Simulation summary

According to r²SCAN on HSE06 geometries, the Y_Hf-N_O complex in baddeleyite-type HfO2 (charge +3, spin 1/2, on the O site with 3 Hf at a mean 2.08 Å, about C1 symmetry, nucleus: Hf with 7 O at 2.03 to 2.31 Å, 3.08 Å from the atom with the most spin) has a net spin on the atom (in its Voronoi cell) of 0.010 electrons.